Computed values

dried a-SiO2 with strained, exposed Si sites and 1.4 free OH/nm², reaction O-H* + PCl3 → O-PCl2* + HCl, 1.45 nm² surface unit cell, gas-phase pressure of 10 Pa
functional: transition-state theory on rev-vdW-DF2//r²SCAN+rVV10
remark: this method missed its lab check on sticking probabilities; one patch of a glass that a learned potential made; the slab has a lower form; with estimated vibrations
log10 of the net rate per site in s⁻¹, ignoring competing reactions (150 °C): -10.2
log10 of the net rate per site in s⁻¹, ignoring competing reactions (250 °C): -8.4
log10 of the net rate per site in s⁻¹, ignoring competing reactions (350 °C): -7.1
log10 of the net rate per site in s⁻¹, ignoring competing reactions (450 °C): -6.2

amorphous Si3N4 with 4.3 NH2 and 4.3 NH per nm², reaction N-H* + HfCp(NMe2)3 → N-Hf(C5H5)(NMe2)2* + HNMe2 (HfCp(NMe2)3 = (cyclopentadienyl)tris(dimethylamido)hafnium) at a full inhibitor layer of 2,2,6,6-tetramethyl-3,5-heptanedione (enol) (bound by Hthd + NH2* → C11H19O2* + NH3; 1.7 per nm²), 1.16 nm² cell, gas at 10 Pa
functional: transition-state theory on rev-vdW-DF2//r²SCAN+rVV10
remark: not checked against measurements; from a constrained structure, not a true saddle; its edge-sharing tetrahedra may be unusually reactive; one patch of a glass that a learned potential made; the final products' energy is unknown; the slab has a lower form; with estimated vibrations
log10 of the net rate per site in s⁻¹, ignoring competing reactions (150 °C): -86.0
log10 of the net rate per site in s⁻¹, ignoring competing reactions (250 °C): -70.4
log10 of the net rate per site in s⁻¹, ignoring competing reactions (350 °C): -59.7